Computed values

Pb2Pd(SeO3)2Cl2 in No. 14; DFT (r2SCAN); C44 20.2 GPa; C55 20.5 GPa; C66 20.6 GPa; C15 0.3 GPa; C25 3.3 GPa; C35 -12.8 GPa
VRhB3 in No. 63; DFT (r2SCAN); C11 472 GPa; C12 201 GPa; C13 182 GPa; C22 566 GPa; C23 190 GPa; C33 543 GPa
Cr(C3H6O)2(SCN)2 in No. 2; r2SCAN+rVV10; C11 33.9 GPa; C12 5.1 GPa; C13 5.9 GPa; C22 21.2 GPa; C23 12.7 GPa; C33 20.5 GPa
SrSn5Te6 in No. 12; r2SCAN+rVV10; C44 44.4 GPa; C55 44.8 GPa; C66 28.7 GPa; C15 -21.8 GPa; C25 21.9 GPa; C35 -0.2 GPa
Cr2FeC2 in Cmcm; DFT (r2SCAN); C11 533 GPa; C12 109 GPa; C13 125 GPa; C22 412 GPa; C23 87.1 GPa; C33 276 GPa
C24H34N2O2Si2 in No. 2; r2SCAN+rVV10; C44 6.4 GPa; C55 6.5 GPa; C66 6.2 GPa; C14 0.4 GPa; C15 0.7 GPa; C16 -0.3 GPa
Au6Ge2Sb in No. 12; DFT (r2SCAN); C44 16.5 GPa; C55 13.0 GPa; C66 43.2 GPa; C15 0.0 GPa; C25 3.8 GPa; C35 -8.7 GPa
Ba3WO6 in P21/c; DFT (r2SCAN); C11 145 GPa; C12 105 GPa; C13 75.5 GPa; C22 141 GPa; C23 62.6 GPa; C33 168 GPa
Mn2CrSe4 in P-1; DFT (r2SCAN); C11 91.7 GPa; C12 35.6 GPa; C13 39.5 GPa; C22 108 GPa; C23 44.9 GPa; C33 104 GPa
ordered Ag2Te0.75Se0.25 in No. 1; DFT (r2SCAN); C24 3.1 GPa; C25 5.0 GPa; C26 -2.8 GPa; C34 1.4 GPa; C35 4.5 GPa; C36 -1.5 GPa
Zr2IrZn in No. 11; DFT (r2SCAN); C11 223 GPa; C12 99.6 GPa; C13 98.9 GPa; C22 234 GPa; C23 122 GPa; C33 154 GPa
KP (potassium monophosphide) in No. 19; r2SCAN+rVV10; C44 8.7 GPa; C55 19.2 GPa; C66 6.2 GPa
Mg2TaMoO6 in P21/m; r2SCAN+U; C44 59.7 GPa; C55 106 GPa; C66 77.9 GPa; C15 20.2 GPa; C25 -6.2 GPa; C35 -20.1 GPa
PdAlF6 in P-1; DFT (r2SCAN); C45 -5.4 GPa; C46 15.6 GPa; C56 27.3 GPa
Sc2TiPd3 in No. 65; DFT (r2SCAN) (remark: elastically unstable); C11 190 GPa; C12 116 GPa; C13 97.3 GPa; C22 152 GPa; C23 94.9 GPa; C33 169 GPa
Y6AsS5 in No. 12; DFT (r2SCAN); C44 77.7 GPa; C55 78.2 GPa; C66 54.2 GPa; C15 -32.8 GPa; C25 32.6 GPa; C35 0.1 GPa